akimotoite (MgSiO3) in R-3 by HSE06+BSE -> refractive index at 589 nm with excitons 1.792 [lab value: MgSiO3 (clinoenstatite): refractive index 1.654 (at 589 nm, single value for biaxial crystal)]
BaO in P42/mnm by HSE06 -> calculated smallest direct gap 3.152 eV [lab value: BaO (NaCl type, Fm-3m): smallest direct gap 3.98 eV (single crystal, 2 K, direct gap at X point)]
GeBi2Te4 in R3m by r2SCAN+rVV10+SOC -> formation energy -0.13 eV per atom [lab value: GeBi2Te4 (R-3m): formation enthalpy -114 kJ/mol]
TiPt2Se6 in P-3m1, at 2 GPa by rVV10 -> density of states within about 0.2 eV of the Fermi level 0.299 states/eV per atom